Calculated properties

reaction Co(tmeda)Cl2(g) + 2/7 O2(g) → Co(s) + 6/7 tmeda(g) + 2/7 HCN(g) + 4/7 CO(g) + 2 HCl(g), tmeda: tetramethylethylenediamine | RPBE//rev-vdW-DF2 (remark: this method missed its lab check, putting depositions too far uphill) | electronic reaction energy ΔEr: 0.59 eV | reaction free energy ΔG(T = 200 °C, pi = 1 bar for each gas): -1.41 eV | reaction free energy ΔG(T = 300 °C, pi = 1 bar for each gas): -1.75 eV | reaction free energy ΔG(T = 400 °C, pi = 1 bar for each gas): -2.10 eV
reaction Co(EtCp)2(g) + Si2Cl6(g) + 8 H2(g) → CoSi2(s) + 7 C2H4(g) + 6 HCl(g) | RPBE//rev-vdW-DF2 (remark: this method missed its lab check, putting depositions too far uphill) | electronic reaction energy ΔEr: 3.18 eV | reaction free energy ΔG(T = 200 °C, pi = 1 bar for each gas): 0.59 eV | reaction free energy ΔG(T = 300 °C, pi = 1 bar for each gas): -0.04 eV | reaction free energy ΔG(T = 400 °C, pi = 1 bar for each gas): -0.65 eV
reaction Ni(EtCp)2(g) → Ni(s) + 2 cyclo[C(CHCH3)CHCHCHCH](g) + H2(g) | r2SCAN+rVV10//rev-vdW-DF2 (remark: this method missed its lab check, putting depositions too far uphill) | electronic reaction energy ΔEr: 2.06 eV | reaction free energy ΔG(T = 200 °C, pi = 1 bar for each gas): 0.37 eV | reaction free energy ΔG(T = 300 °C, pi = 1 bar for each gas): 0.08 eV | reaction free energy ΔG(T = 400 °C, pi = 1 bar for each gas): -0.21 eV
reaction W((CH3)3CN)2(N(CH3)2)2(g) + 2 NH3(g) → W(s) + 3 HN(CH3)2(g) + 3 CH3NCH2(g) | optB88-vdW//rev-vdW-DF2 (remark: this method missed its lab check, putting depositions too far uphill) | electronic reaction energy ΔEr: 5.10 eV | reaction free energy ΔG(T = 200 °C, pi = 1 bar for each gas): 2.43 eV | reaction free energy ΔG(T = 300 °C, pi = 1 bar for each gas): 1.93 eV | reaction free energy ΔG(T = 400 °C, pi = 1 bar for each gas): 1.44 eV
reaction 28/5 CuAl(s) + [CuCl]4(g) → 16/15 Cu9Al4(s) + 4/3 AlCl3(s) | RPBE//rev-vdW-DF2 (remark: this method missed its lab check, putting depositions too far uphill) | electronic reaction energy ΔEr: -4.22 eV | reaction free energy ΔG(T = 200 °C, pi = 1 bar for each gas): -2.94 eV | reaction free energy ΔG(T = 300 °C, pi = 1 bar for each gas): -2.69 eV | reaction free energy ΔG(T = 400 °C, pi = 1 bar for each gas): -2.45 eV
formation of solid TiSi2 from gaseous Ti(N(CH3)2)4 and 2 SiH4 with 2 HN(CH3)2, 2 CH3NCH2 and 4 H2 as gaseous by-products | r2SCAN+rVV10//rev-vdW-DF2 (remark: this method missed its lab check, putting depositions too far uphill) | electronic reaction energy ΔEr: 2.49 eV | reaction free energy ΔG(T = 200 °C, pi = 1 bar for each gas): -0.81 eV | reaction free energy ΔG(T = 300 °C, pi = 1 bar for each gas): -1.44 eV | reaction free energy ΔG(T = 400 °C, pi = 1 bar for each gas): -2.08 eV
deposition of solid Rh from one Rh(CH2CHCH2)(CO)2(g) and 7/2 O3(g), releasing 5 CO2(g) and 5/2 H2O(g) | optB88-vdW//rev-vdW-DF2 (remark: this method missed its lab check, putting depositions too far uphill) | electronic reaction energy ΔEr: -27.90 eV | reaction free energy ΔG(T = 200 °C, pi = 1 bar for each gas): -29.36 eV | reaction free energy ΔG(T = 300 °C, pi = 1 bar for each gas): -29.70 eV | reaction free energy ΔG(T = 400 °C, pi = 1 bar for each gas): -30.04 eV
reaction Ni(iPr-dad)2(g) + SiH3Cl(g) → NiSi(s) + 2 iPr-dad(g) + H2(g) + HCl(g), iPr-dad: 1,4-diisopropyl-1,4-diazabutadiene | RPBE//rev-vdW-DF2 (remark: this method missed its lab check, putting depositions too far uphill) | electronic reaction energy ΔEr: -0.56 eV | reaction free energy ΔG(T = 200 °C, pi = 1 bar for each gas): -2.23 eV | reaction free energy ΔG(T = 300 °C, pi = 1 bar for each gas): -2.55 eV | reaction free energy ΔG(T = 400 °C, pi = 1 bar for each gas): -2.88 eV
reaction Cu(acac)2(g) + HCHO(g) → Cu(s) + 2 CH3CCH(g) + 2 CH2CO(g) + CO(g) + 2 H2O(g), acac: acetylacetonate | rev-vdW-DF2 (remark: this method missed its lab check, putting depositions too far uphill) | electronic reaction energy ΔEr: 5.94 eV | reaction free energy ΔG(T = 200 °C, pi = 1 bar for each gas): 1.55 eV | reaction free energy ΔG(T = 300 °C, pi = 1 bar for each gas): 0.73 eV | reaction free energy ΔG(T = 400 °C, pi = 1 bar for each gas): -0.09 eV
reaction WOCl4(g) + 3 SiH3N(CH3)2(g) → WSi2(s) + SiCl4(g) + 2 CH3NCH2(g) + HCN(g) + CO(g) + 8 H2(g) | rev-vdW-DF2 (remark: this method missed its lab check, putting depositions too far uphill) | electronic reaction energy ΔEr: 4.13 eV | reaction free energy ΔG(T = 200 °C, pi = 1 bar for each gas): -2.25 eV | reaction free energy ΔG(T = 300 °C, pi = 1 bar for each gas): -3.33 eV | reaction free energy ΔG(T = 400 °C, pi = 1 bar for each gas): -4.43 eV
the reaction ZrBr4(g) + 7 Al(CH3)3(g) → ZrAl3(s) + 4 Al(CH3)2Br(g) + 13 CH3(g) | RPBE//rev-vdW-DF2 (remark: this method missed its lab check, putting depositions too far uphill) | electronic reaction energy ΔEr: 20.70 eV | reaction free energy ΔG(T = 200 °C, pi = 1 bar for each gas): 13.96 eV | reaction free energy ΔG(T = 300 °C, pi = 1 bar for each gas): 12.77 eV | reaction free energy ΔG(T = 400 °C, pi = 1 bar for each gas): 11.60 eV
reaction Ni(iPr-amd)2(g) + Si2H6(g) → NiSi2(s) + 6 C2H2(g) + 4 HCN(g) + 12 H2(g), iPr-amd: N,N'-diisopropylacetamidinate | RPBE//rev-vdW-DF2 (remark: this method missed its lab check, putting depositions too far uphill) | electronic reaction energy ΔEr: 20.41 eV | reaction free energy ΔG(T = 200 °C, pi = 1 bar for each gas): 3.90 eV | reaction free energy ΔG(T = 300 °C, pi = 1 bar for each gas): 1.09 eV | reaction free energy ΔG(T = 400 °C, pi = 1 bar for each gas): -1.76 eV
the reaction MoO2(acac)2(g) + 11/3 O3(g) → Mo(s) + 10 CO(g) + 7 H2O(g), acac: acetylacetonate | RPBE//rev-vdW-DF2 (remark: this method missed its lab check, putting depositions too far uphill) | electronic reaction energy ΔEr: -16.47 eV | reaction free energy ΔG(T = 200 °C, pi = 1 bar for each gas): -26.25 eV | reaction free energy ΔG(T = 300 °C, pi = 1 bar for each gas): -28.15 eV | reaction free energy ΔG(T = 400 °C, pi = 1 bar for each gas): -30.04 eV
reaction Hf(CH3)2Cp2(g) + 3 H2(g) + 2 SiH4(g) → HfSi2(s) + 9/2 C2H4(g) + 3 CH4(g) | optB88-vdW//rev-vdW-DF2 (remark: this method missed its lab check, putting depositions too far uphill) | electronic reaction energy ΔEr: -2.16 eV | reaction free energy ΔG(T = 200 °C, pi = 1 bar for each gas): -2.70 eV | reaction free energy ΔG(T = 300 °C, pi = 1 bar for each gas): -2.99 eV | reaction free energy ΔG(T = 400 °C, pi = 1 bar for each gas): -3.26 eV
reaction ScCp2Cl(g) + 1/2 Si2H6(g) → ScSi(s) + 2 CpH(g) + HCl(g) | optB88-vdW//rev-vdW-DF2 (remark: this method missed its lab check, putting depositions too far uphill) | electronic reaction energy ΔEr: 2.58 eV | reaction free energy ΔG(T = 200 °C, pi = 1 bar for each gas): 1.67 eV | reaction free energy ΔG(T = 300 °C, pi = 1 bar for each gas): 1.47 eV | reaction free energy ΔG(T = 400 °C, pi = 1 bar for each gas): 1.28 eV
the reaction HfCl4(g) + 3/2 Si2H6(g) → HfSi(s) + 2 SiCl2(g) + 9/2 H2(g) | r2SCAN+rVV10//rev-vdW-DF2 (remark: this method missed its lab check, putting depositions too far uphill) | electronic reaction energy ΔEr: 3.89 eV | reaction free energy ΔG(T = 200 °C, pi = 1 bar for each gas): 1.45 eV | reaction free energy ΔG(T = 300 °C, pi = 1 bar for each gas): 0.99 eV | reaction free energy ΔG(T = 400 °C, pi = 1 bar for each gas): 0.53 eV
reaction ZrF4(g) → ZrF4(s) | optB88-vdW//rev-vdW-DF2 (remark: this method missed its lab check, putting depositions too far uphill) | electronic reaction energy ΔEr: -2.24 eV | reaction free energy ΔG(T = 200 °C, pi = 1 bar for each gas): -1.14 eV | reaction free energy ΔG(T = 300 °C, pi = 1 bar for each gas): -0.93 eV | reaction free energy ΔG(T = 400 °C, pi = 1 bar for each gas): -0.71 eV
reaction of 5 Mo(C6H6)2, 3 SiCl4 and 6 H2, all gaseous, to give solid Mo5Si3 plus 10 C6H6 and 12 HCl in the gas phase | optB88-vdW//rev-vdW-DF2 (remark: this method missed its lab check, putting depositions too far uphill) | electronic reaction energy ΔEr: -1.10 eV | reaction free energy ΔG(T = 200 °C, pi = 1 bar for each gas): -7.30 eV | reaction free energy ΔG(T = 300 °C, pi = 1 bar for each gas): -8.60 eV | reaction free energy ΔG(T = 400 °C, pi = 1 bar for each gas): -9.88 eV
reaction TiF4(g) + 7/3 (CH3)2NNH2(g) → TiN(s) + 7/3 CH3NCH2(g) + 1/6 N2(g) + NH3(g) + 4 HF(g) | rev-vdW-DF2 (remark: this method missed its lab check, putting depositions too far uphill) | electronic reaction energy ΔEr: 2.34 eV | reaction free energy ΔG(T = 200 °C, pi = 1 bar for each gas): -0.88 eV | reaction free energy ΔG(T = 300 °C, pi = 1 bar for each gas): -1.47 eV | reaction free energy ΔG(T = 400 °C, pi = 1 bar for each gas): -2.07 eV
reaction 1/7 Mo5Si3(s) + SiH4(g) → 5/7 MoSi2(s) + 2 H2(g) | r2SCAN+rVV10//rev-vdW-DF2 (remark: not checked against measurements) | electronic reaction energy ΔEr: -0.77 eV | reaction free energy ΔG(T = 200 °C, pi = 1 bar for each gas): -1.25 eV | reaction free energy ΔG(T = 300 °C, pi = 1 bar for each gas): -1.34 eV | reaction free energy ΔG(T = 400 °C, pi = 1 bar for each gas): -1.44 eV
the reaction Ir(cod)Cp(g) + 69/2 O3(g) → Ir(s) + 13 CO2(g) + 69/2 O2(g) + 17/2 H2O(g), cod: 1,5-cyclooctadiene | RPBE//rev-vdW-DF2 (remark: this method missed its lab check, putting depositions too far uphill) | electronic reaction energy ΔEr: -122.45 eV | reaction free energy ΔG(T = 200 °C, pi = 1 bar for each gas): -136.29 eV | reaction free energy ΔG(T = 300 °C, pi = 1 bar for each gas): -139.31 eV | reaction free energy ΔG(T = 400 °C, pi = 1 bar for each gas): -142.24 eV
the reaction 2 Ni(acac)2(g) + 7/2 [AlCl3]2(g) + 13/2 H2(g) → Ni2Al3(s) + 4 Al(acac)Cl2(g) + 13 HCl(g), acac: acetylacetonate | r2SCAN+rVV10//rev-vdW-DF2 (remark: this method missed its lab check, putting depositions too far uphill) | electronic reaction energy ΔEr: 5.18 eV | reaction free energy ΔG(T = 200 °C, pi = 1 bar for each gas): 1.51 eV | reaction free energy ΔG(T = 300 °C, pi = 1 bar for each gas): 0.76 eV | reaction free energy ΔG(T = 400 °C, pi = 1 bar for each gas): 0.02 eV
reaction Ru(C6H6)(chd)(g) + 31/3 O3(g) → Ru(s) + 12 CO2(g) + 7 H2O(g), chd: 1,3-cyclohexadiene | RPBE//rev-vdW-DF2 (remark: this method missed its lab check, putting depositions too far uphill) | electronic reaction energy ΔEr: -79.58 eV | reaction free energy ΔG(T = 200 °C, pi = 1 bar for each gas): -84.30 eV | reaction free energy ΔG(T = 300 °C, pi = 1 bar for each gas): -85.38 eV | reaction free energy ΔG(T = 400 °C, pi = 1 bar for each gas): -86.45 eV
reaction ZrBr4(g) + 2 Si2H6(g) → ZrSi2(s) + 2 SiBr2(g) + 6 H2(g), per ZrBr4 consumed | RPBE//rev-vdW-DF2 (remark: this method missed its lab check, putting depositions too far uphill) | electronic reaction energy ΔEr: 3.13 eV | reaction free energy ΔG(T = 200 °C, pi = 1 bar for each gas): 0.18 eV | reaction free energy ΔG(T = 300 °C, pi = 1 bar for each gas): -0.37 eV | reaction free energy ΔG(T = 400 °C, pi = 1 bar for each gas): -0.92 eV
the reaction Al(C2H5)3(g) + NiCp(NO)(g) → NiAl(s) + 5 C2H4(g) + CO(g) + 1/2 N2(g) | optB88-vdW//rev-vdW-DF2 (remark: this method missed its lab check, putting depositions too far uphill) | electronic reaction energy ΔEr: 0.34 eV | reaction free energy ΔG(T = 200 °C, pi = 1 bar for each gas): -3.12 eV | reaction free energy ΔG(T = 300 °C, pi = 1 bar for each gas): -3.78 eV | reaction free energy ΔG(T = 400 °C, pi = 1 bar for each gas): -4.42 eV
the reaction Mo((CH3)3CN)2(N(CH3)2)2(g) + 3 SiH2I2(g) → MoSi2(s) + 2 (CH3)3CNH2(g) + 2 CH3NCH2(g) + SiI2(g) + 4 HI(g) | rev-vdW-DF2 (remark: this method missed its lab check, putting depositions too far uphill) | electronic reaction energy ΔEr: 3.00 eV | reaction free energy ΔG(T = 200 °C, pi = 1 bar for each gas): -0.45 eV | reaction free energy ΔG(T = 300 °C, pi = 1 bar for each gas): -1.12 eV | reaction free energy ΔG(T = 400 °C, pi = 1 bar for each gas): -1.80 eV
reaction 27/2 ScSi(s) + Sc(acac)3(g) → 2 Sc2O3(s) + 21/2 ScH2(s) + 27/2 SiC(s) + 3/2 C(s), acac: acetylacetonate | rev-vdW-DF2 (remark: this method missed its lab check, putting depositions too far uphill) | electronic reaction energy ΔEr: -24.90 eV | reaction free energy ΔG(T = 200 °C, pi = 1 bar for each gas): -23.74 eV | reaction free energy ΔG(T = 300 °C, pi = 1 bar for each gas): -23.03 eV | reaction free energy ΔG(T = 400 °C, pi = 1 bar for each gas): -22.34 eV
gas–solid reaction 5 Ti[N(CH3)2]4(g) + 6 Si2Cl6(g) ⟶ Ti5Si3(s) + 9 SiCl4(g) + 20 CH3NCH2(g) + 10 H2(g) | optB88-vdW//rev-vdW-DF2 (remark: this method missed its lab check, putting depositions too far uphill) | electronic reaction energy ΔEr: 27.55 eV | reaction free energy ΔG(T = 200 °C, pi = 1 bar for each gas): 5.67 eV | reaction free energy ΔG(T = 300 °C, pi = 1 bar for each gas): 1.86 eV | reaction free energy ΔG(T = 400 °C, pi = 1 bar for each gas): -1.96 eV
reaction 11/8 Mo5Si3(s) + MoF6(g) → 21/8 Mo3Si(s) + 3/2 SiF4(g) | optB88-vdW//rev-vdW-DF2 (remark: this method missed its lab check, putting depositions too far uphill) | electronic reaction energy ΔEr: -5.17 eV | reaction free energy ΔG(T = 200 °C, pi = 1 bar for each gas): -5.44 eV | reaction free energy ΔG(T = 300 °C, pi = 1 bar for each gas): -5.49 eV | reaction free energy ΔG(T = 400 °C, pi = 1 bar for each gas): -5.55 eV
reaction Ti(N(CH3)2)3Cp(g) + SiH4(g) → TiSi(s) + 3 CH3NCH2(g) + 5/2 C2H4(g) + H2(g) | RPBE//rev-vdW-DF2 (remark: this method missed its lab check, putting depositions too far uphill) | electronic reaction energy ΔEr: 2.71 eV | reaction free energy ΔG(T = 200 °C, pi = 1 bar for each gas): -0.91 eV | reaction free energy ΔG(T = 300 °C, pi = 1 bar for each gas): -1.61 eV | reaction free energy ΔG(T = 400 °C, pi = 1 bar for each gas): -2.30 eV
reaction Ni2Al3(s) + Ni(CH2CHCH2)Cp(g) → 3 NiAl(s) + 11/2 C(s) + 5/2 CH4(g) | rev-vdW-DF2 (remark: this method missed its lab check, putting depositions too far uphill) | electronic reaction energy ΔEr: -5.21 eV | reaction free energy ΔG(T = 200 °C, pi = 1 bar for each gas): -6.00 eV | reaction free energy ΔG(T = 300 °C, pi = 1 bar for each gas): -6.15 eV | reaction free energy ΔG(T = 400 °C, pi = 1 bar for each gas): -6.29 eV
the reaction 3 HfN(s) + (CH3)3CNH2(g) → Hf3N4(s) + 5/4 C(s) + 11/4 CH4(g) | optB88-vdW//rev-vdW-DF2 (remark: not checked against measurements) | electronic reaction energy ΔEr: -1.67 eV | reaction free energy ΔG(T = 200 °C, pi = 1 bar for each gas): -2.86 eV | reaction free energy ΔG(T = 300 °C, pi = 1 bar for each gas): -3.06 eV | reaction free energy ΔG(T = 400 °C, pi = 1 bar for each gas): -3.26 eV